Compound  Case  Method  Remark  Result
SiH3N(C(CH3)(NCH3))(CH3) adsorbed on Sc/Si-terminated ScSi(010) (axes c < a < b)  -  r2SCAN+rVV10//rev-vdW-DF2  the same calculation in rev-vdW-DF2 missed its lab check  adsorption energy (negative if bound) -2.49 eV; formation energy (against CH4(g), NH3(g), SiH4(g) and H2(g)) 2.38 eV
gaseous MoO2Cl2(NCMe)  NCMe: acetonitrile  PBE0-D3(BJ)  -  dipole moment 7.89 D; HOMO energy -8.83 eV; computed HOMO-LUMO gap 6.15 eV; zero-point energy 147.8 kJ/mol; standard entropy at 298 K 446 J/(mol K); harmonic wavenumber of the strongest infrared band 1021 cm-1